Calculations on PtAlIn (P4/nmm) (1 + 1 superlattice) with DFT-PBEsol yield a computed electronic band gap of 0.00 eV.